Simulation summary

When Sc4CO3 in No. 221 is calculated with r2SCAN meta-GGA, the bulk modulus is 189 GPa.